{"formula": "alpha-MoSi2", "sg": "I4/mmm", "xc": "r²SCAN", "electronic density of states near the Fermi level (within about 0.2 eV) [states/eV per atom]": 0.072}
{"formula": "tetragonal Si2CGe", "sg": "No. 115", "xc": "SCAN", "electronic density of states near the Fermi level (within about 0.2 eV) [states/eV per atom]": 0.169}
{"formula": "AuZn", "sg": "R-3m", "xc": "PBE", "electronic density of states near the Fermi level (within about 0.2 eV) [states/eV per atom]": 0.304, "⟨vF⟩ [10⁵ m/s]": 10.89}
{"formula": "EuGe2-type CaSi2", "sg": "No. 164", "xc": "RPBE", "electronic density of states near the Fermi level (within about 0.2 eV) [states/eV per atom]": 0.177, "⟨vF⟩ [10⁵ m/s]": 6.194}
{"formula": "tetragonal CuO", "sg": "No. 131", "case": "(001) in-plane biaxial strain of +1%", "xc": "PBE", "electronic density of states near the Fermi level (within about 0.2 eV) [states/eV per atom]": 0.559, "⟨vF⟩ [10⁵ m/s]": 2.956, "strain energy Es [meV/atom]": 0.731, "half-trace of the in-plane stress tensor (compression negative) [GPa]": 1.852}
{"formula": "ThRh2Si2", "sg": "I4/mmm", "xc": "PBEsol", "electronic density of states near the Fermi level (within about 0.2 eV) [states/eV per atom]": 0.513}
{"formula": "cubic CdPt3", "sg": "No. 221", "xc": "PBE", "electronic density of states near the Fermi level (within about 0.2 eV) [states/eV per atom]": 0.963, "⟨vF⟩ [10⁵ m/s]": 4.141, "arithmetic mean of the Voigt and Reuss shear moduli [GPa]": 53.01, "VRH Young's modulus [GPa]": 145.6, "elastic constant C11 [GPa]": 235.9, "elastic constant C12 [GPa]": 168.5}
{"formula": "trigonal MnCoAsCl", "sg": "No. 156", "case": "at 4 GPa", "xc": "PBEsol", "electronic density of states near the Fermi level (within about 0.2 eV) [states/eV per atom]": 0.656, "⟨vF⟩ [10⁵ m/s]": 2.348, "DOS spin polarization near EF [%]": -21.36, "highest spin moment of any atom [μ_B]": 2.643}
{"formula": "rock-salt ScN", "sg": "Fm-3m", "xc": "LDA", "electronic density of states near the Fermi level (within about 0.2 eV) [states/eV per atom]": 0.035, "arithmetic mean of the Voigt and Reuss shear moduli [GPa]": 172.2, "VRH Young's modulus [GPa]": 409.9, "elastic constant C11 [GPa]": 446.1, "elastic constant C12 [GPa]": 108.0, "elastic constant C44 [GPa]": 174.3}
{"formula": "NbWS2Te2", "case": "ultrathin sheet", "xc": "r²SCAN", "electronic density of states near the Fermi level (within about 0.2 eV) [states/eV per atom]": 0.566}
{"formula": "hexagonal TaAs", "sg": "No. 187", "case": "(0001) in-plane biaxial strain of +1.5%", "xc": "rSCAN", "electronic density of states near the Fermi level (within about 0.2 eV) [states/eV per atom]": 0.151, "⟨vF⟩ [10⁵ m/s]": 3.994, "strain energy Es [meV/atom]": 6.220, "half-trace of the in-plane stress tensor (compression negative) [GPa]": 3.799}
{"formula": "B1 ScSb", "xc": "revTPSS", "electronic density of states near the Fermi level (within about 0.2 eV) [states/eV per atom]": 0.177, "⟨vF⟩ [10⁵ m/s]": 6.967, "arithmetic mean of the Voigt and Reuss shear moduli [GPa]": 38.41, "VRH Young's modulus [GPa]": 97.45, "elastic constant C11 [GPa]": 171.0, "elastic constant C12 [GPa]": 19.73}
{"formula": "hexagonal MgZnGeSb2", "sg": "No. 187", "case": "at 1 GPa", "xc": "r²SCAN", "electronic density of states near the Fermi level (within about 0.2 eV) [states/eV per atom]": 0.348}
{"formula": "Ga2Te2S", "case": "ultrathin sheet, in the unit cell of In2Te2S", "xc": "r²SCAN", "remark": "doubtful", "electronic density of states near the Fermi level (within about 0.2 eV) [states/eV per atom]": 0.354}
{"formula": "SnSi2CGe2", "sg": "Imm2", "xc": "PBEsol+D3", "remark": "doubtful: the k-mesh, or the interpolation on it, may be too coarse", "electronic density of states near the Fermi level (within about 0.2 eV) [states/eV per atom]": 0.237}
{"formula": "tetragonal RuPd2NiGe2", "sg": "No. 115", "case": "(001) plane strained biaxially by +1%, remaining dimensions unchanged", "xc": "r²SCAN", "electronic density of states near the Fermi level (within about 0.2 eV) [states/eV per atom]": 0.706, "strain energy Es [meV/atom]": 2.844, "half-trace of the in-plane stress tensor (compression negative) [GPa]": 3.147}
{"formula": "tetragonal Sr2ZrNbO6", "sg": "No. 123", "xc": "WC", "electronic density of states near the Fermi level (within about 0.2 eV) [states/eV per atom]": 0.209}
{"formula": "tetragonal CoNiCu2", "sg": "No. 99", "xc": "PBE", "electronic density of states near the Fermi level (within about 0.2 eV) [states/eV per atom]": 0.711, "DOS spin polarization near EF [%]": -52.84, "highest spin moment of any atom [μ_B]": 1.629}
{"formula": "PtNi4", "sg": "R-3m", "case": "+2% biaxial strain in the (0001) plane, other dimensions held", "xc": "PBE", "electronic density of states near the Fermi level (within about 0.2 eV) [states/eV per atom]": 1.720, "DOS spin polarization near EF [%]": -78.44, "highest spin moment of any atom [μ_B]": 0.746, "half-trace of the in-plane stress tensor (compression negative) [GPa]": 8.767}
{"formula": "TiIrPd2Si4", "sg": "Pm", "case": "-2% biaxial strain in the (001) plane", "xc": "r²SCAN", "electronic density of states near the Fermi level (within about 0.2 eV) [states/eV per atom]": 0.255}
{"formula": "rhombohedral Sb", "sg": "R-3m", "case": "at 1.5 GPa", "xc": "PBE", "remark": "doubtful: the k-mesh, or the interpolation on it, may be too coarse", "electronic density of states near the Fermi level (within about 0.2 eV) [states/eV per atom]": 0.065}
{"formula": "tetragonal VHfCN", "sg": "No. 123", "case": "in the unit cell of TiHfCN", "xc": "RPBE", "electronic density of states near the Fermi level (within about 0.2 eV) [states/eV per atom]": 0.812, "⟨vF⟩ [10⁵ m/s]": 2.798, "DOS spin polarization near EF [%]": 67.26}
{"formula": "D022-TiGa3", "xc": "PBE", "electronic density of states near the Fermi level (within about 0.2 eV) [states/eV per atom]": 0.374, "⟨vF⟩ [10⁵ m/s]": 5.417, "direction-averaged Drude plasma frequency [eV]": 4.534, "Drude plasma frequency for light polarized in the basal plane [eV]": 4.699, "bare c-axis plasma frequency ωp,c [eV]": 4.184, "ρ × λ (directional average) [10⁻¹⁶ Ω m²]": 14.63}
{"formula": "tetragonal PbCdS2", "sg": "No. 123", "xc": "PBEsol", "electronic density of states near the Fermi level (within about 0.2 eV) [states/eV per atom]": 0.139, "arithmetic mean of the Voigt and Reuss shear moduli [GPa]": 31.16, "VRH Young's modulus [GPa]": 81.02, "elastic constant C11 [GPa]": 106.6, "elastic constant C12 [GPa]": 65.56, "elastic constant C13 [GPa]": 30.12}
{"formula": "InLiSe", "sg": "P4/mmm", "xc": "optB86b-vdW", "remark": "doubtful", "electronic density of states near the Fermi level (within about 0.2 eV) [states/eV per atom]": 0.360, "⟨vF⟩ [10⁵ m/s]": 6.849}
{"formula": "tetragonal La2FeO4", "sg": "No. 139", "xc": "AM05", "electronic density of states near the Fermi level (within about 0.2 eV) [states/eV per atom]": 0.330, "DOS spin polarization near EF [%]": -39.26, "highest spin moment of any atom [μ_B]": 2.670}
{"formula": "tetragonal HfNbC2", "sg": "No. 123", "xc": "LDA", "electronic density of states near the Fermi level (within about 0.2 eV) [states/eV per atom]": 0.294, "⟨vF⟩ [10⁵ m/s]": 7.058, "arithmetic mean of the Voigt and Reuss shear moduli [GPa]": 223.1, "VRH Young's modulus [GPa]": 537.9, "elastic constant C11 [GPa]": 581.2, "elastic constant C12 [GPa]": 206.3}
{"formula": "tetragonal Fe2CoNi", "sg": "No. 123", "case": "(001) in-plane biaxial strain of +0.5%", "xc": "r²SCAN", "electronic density of states near the Fermi level (within about 0.2 eV) [states/eV per atom]": 0.846, "⟨vF⟩ [10⁵ m/s]": 3.477, "DOS spin polarization near EF [%]": -69.38, "highest spin moment of any atom [μ_B]": 3.258}
{"formula": "TiNb4C2N3", "sg": "R-3m", "case": "at 7.5 GPa", "xc": "PBE", "electronic density of states near the Fermi level (within about 0.2 eV) [states/eV per atom]": 0.385}
{"formula": "trigonal Cu2ZnSnO4", "sg": "No. 164", "case": "(0001) in-plane biaxial strain of -2.4%", "xc": "PBE", "remark": "doubtful: the smearing may have much effect on the result", "electronic density of states near the Fermi level (within about 0.2 eV) [states/eV per atom]": 0.567, "highest spin moment of any atom [μ_B]": 0.003}
{"formula": "monoclinic Mn3Ni3Sn2", "sg": "No. 6", "case": "+2.4% strain along [100], no Poisson relaxation", "xc": "PBE", "electronic density of states near the Fermi level (within about 0.2 eV) [states/eV per atom]": 0.735, "DOS spin polarization near EF [%]": -3.62, "highest spin moment of any atom [μ_B]": 3.380, "strain energy Es [meV/atom]": 4.043, "σ_uniaxial (tensile > 0) [GPa]": 3.744}
{"formula": "hexagonal HgGa3", "sg": "No. 194", "xc": "rVV10", "remark": "doubtful", "electronic density of states near the Fermi level (within about 0.2 eV) [states/eV per atom]": 0.356}